Simulation summary

Crystal, Space group, System, Functional, Remark, Result
β-Si3N4, "P6_3/m, No. 176", "O-O pair (O(i)–O(i)), charge -1, spin 1/2, about C1 symmetry, nucleus: Si with 4 N at 1.72 to 1.75 Å, 2.65 Å from the atom with the most spin", PBEsol on HSE06 geometries, -, local spin population from Voronoi analysis 0.017 electrons
"4H-SiC:Sn (P63mc, 0.781% of C sites, [Sn] = 3.8×10²⁰ cm⁻³)", -, "dopants: neutral and periodic, site: hexagonal, neighbors: 4 Si, lattice: undoped r2SCAN, site symmetry: 3m, SOC: off", r2SCAN meta-GGA, "not checked against measurements; another form is close in energy, and other methods may prefer it", "folding-corrected conduction band slope dE/dk relative to the undoped band's, at the energy one electron per dopant would fill up to 0.98; spectral weight of the unfolded conduction band at the level corresponding to one electron per dopant 81 %; Sn character of the CB (at EF for 1 e⁻ per dopant) 2.4 %; conduction-band character from the original atom on the dopant site before substitution, at the one-electron-per-dopant Fermi level 0.1 %"